Simulation summary

SnInNa2 (space group F-43m) | SevenNet-l3i5 (machine-learned potential) | stiffness matrix element C11 19.07 GPa | stiffness matrix element C12 22.06 GPa | stiffness matrix element C44 -13.15 GPa
ZnGeSi2N4 (space group I-4) | MACE-MPA-0 (machine-learned potential) | stiffness matrix element C11 262.7 GPa | stiffness matrix element C12 125.7 GPa | stiffness matrix element C13 133.8 GPa | stiffness matrix element C33 178.1 GPa | stiffness matrix element C44 -66.58 GPa
NbFeCa2O6 (space group P4/mmm) | SevenNet-l3i5 (machine-learned potential) | stiffness matrix element C11 335.6 GPa | stiffness matrix element C12 91.13 GPa | stiffness matrix element C13 88.06 GPa | stiffness matrix element C33 261.4 GPa | stiffness matrix element C44 -618.9 GPa
In3Au (space group Pm-3n) | PET-OMat-S (machine-learned potential) | stiffness matrix element C11 75.70 GPa | stiffness matrix element C12 40.15 GPa | stiffness matrix element C44 -14.71 GPa
Cd2AsI (space group R3m) | SevenNet-l3i5+D3(BJ) (machine-learned potential) | stiffness matrix element C11 52.78 GPa | stiffness matrix element C12 34.33 GPa | stiffness matrix element C13 16.47 GPa | stiffness matrix element C33 34.28 GPa | stiffness matrix element C44 -0.38 GPa
PbZnNiFe (space group P4mm) | PET-OMat-S (machine-learned potential) | stiffness matrix element C11 87.25 GPa | stiffness matrix element C12 73.35 GPa | stiffness matrix element C13 63.48 GPa | stiffness matrix element C33 100.3 GPa | stiffness matrix element C44 -8.53 GPa
AgPO3 (space group R3m) | GGA-PBEsol (remark: doubtful: the cell is unstable against strain in DFT) | stiffness matrix element C11 50.35 GPa | stiffness matrix element C12 37.28 GPa | stiffness matrix element C13 3.39 GPa | stiffness matrix element C33 23.53 GPa | stiffness matrix element C44 -5.45 GPa
SnNi2Ru (space group Fm-3m) | SevenNet-l3i5 (machine-learned potential) | stiffness matrix element C11 174.1 GPa | stiffness matrix element C12 193.6 GPa | stiffness matrix element C44 63.48 GPa
Cd2AsCl (space group P3m1) | GGA-PBE (remark: doubtful) | stiffness matrix element C11 47.43 GPa | stiffness matrix element C12 45.30 GPa | stiffness matrix element C13 12.99 GPa | stiffness matrix element C33 25.74 GPa | stiffness matrix element C44 5.54 GPa | shear modulus (VRH average) 4.00 GPa
TaSTe (space group F-43m) | r²SCAN (remark: doubtful: the cell is unstable against strain in DFT) | stiffness matrix element C11 29.11 GPa | stiffness matrix element C12 60.25 GPa | stiffness matrix element C44 -10.35 GPa
ordered Li0.5Na1.5O (space group R-3m) | DFT-LDA | stiffness matrix element C11 58.79 GPa | stiffness matrix element C12 29.08 GPa | stiffness matrix element C13 33.96 GPa | stiffness matrix element C33 62.51 GPa | stiffness matrix element C44 2.48 GPa
SnZnO2 (space group P4mm) | DFT-LDA (remark: doubtful: the cell is unstable against strain in DFT) | stiffness matrix element C11 106.9 GPa | stiffness matrix element C12 101.1 GPa | stiffness matrix element C13 20.42 GPa | stiffness matrix element C33 30.14 GPa | stiffness matrix element C44 -5.61 GPa
Sc3BN4 (space group R-3m) | GGA-PBE (remark: doubtful: the cell is unstable against strain in DFT) | stiffness matrix element C11 80.91 GPa | stiffness matrix element C12 448.2 GPa | stiffness matrix element C13 105.4 GPa | stiffness matrix element C33 437.1 GPa | stiffness matrix element C44 -40.73 GPa
Tc2Sr3O8 (space group R-3m) | PET-OMat-S (machine-learned potential) | stiffness matrix element C11 84.76 GPa | stiffness matrix element C12 53.58 GPa | stiffness matrix element C13 69.33 GPa | stiffness matrix element C33 183.6 GPa | stiffness matrix element C44 -21.45 GPa
TaN (space group P63mc), in the WN lattice | r²SCAN | stiffness matrix element C11 549.1 GPa | stiffness matrix element C12 204.2 GPa | stiffness matrix element C13 247.3 GPa | stiffness matrix element C33 801.8 GPa | stiffness matrix element C44 -2.09 GPa
NbNa3Se4 (space group I-43m) | PET-OMat-S (machine-learned potential) | stiffness matrix element C11 30.25 GPa | stiffness matrix element C12 10.79 GPa | stiffness matrix element C44 -9.51 GPa
MoNi (space group P-6m2) | EAM (force field) (remark: doubtful: the cell is unstable against strain in DFT) | stiffness matrix element C11 93.13 GPa | stiffness matrix element C12 100.9 GPa | stiffness matrix element C13 49.18 GPa | stiffness matrix element C33 207.3 GPa | stiffness matrix element C44 29.56 GPa
InZnFeCr (space group P4mm) | SevenNet-0 (machine-learned potential) | stiffness matrix element C11 84.50 GPa | stiffness matrix element C12 88.61 GPa | stiffness matrix element C13 71.38 GPa | stiffness matrix element C33 108.5 GPa | stiffness matrix element C44 30.61 GPa
epsilon-HfH2 (space group I4/mmm) | SevenNet-l3i5 (machine-learned potential) | stiffness matrix element C11 237.6 GPa | stiffness matrix element C12 139.2 GPa | stiffness matrix element C13 117.1 GPa | stiffness matrix element C33 151.8 GPa | stiffness matrix element C44 41.45 GPa
Ga3AlN3Sb (space group P3m1) | PET-OMAD-S (machine-learned potential) | stiffness matrix element C11 220.9 GPa | stiffness matrix element C12 88.85 GPa | stiffness matrix element C13 38.90 GPa | stiffness matrix element C33 157.9 GPa | stiffness matrix element C44 -106.7 GPa
AuInO (space group P4/mmm) | GGA-PBEsol (remark: doubtful: the cell is unstable against strain in DFT) | stiffness matrix element C11 90.33 GPa | stiffness matrix element C12 110.5 GPa | stiffness matrix element C13 91.69 GPa | stiffness matrix element C33 119.6 GPa | stiffness matrix element C44 -7.16 GPa
LiTl (space group Fd-3m), on the lattice of LiCd | PET-MAD-S 1.6 (machine-learned potential) | stiffness matrix element C11 60.00 GPa | stiffness matrix element C12 70.65 GPa | stiffness matrix element C44 22.59 GPa
AlMn (space group Pm-3m) | GGA-PBEsol (remark: doubtful: the cell is unstable against strain in DFT) | stiffness matrix element C11 151.1 GPa | stiffness matrix element C12 174.7 GPa | stiffness matrix element C44 109.7 GPa
Au (space group Im-3m) | EAM (force field) | stiffness matrix element C11 148.7 GPa | stiffness matrix element C12 156.7 GPa | stiffness matrix element C44 53.33 GPa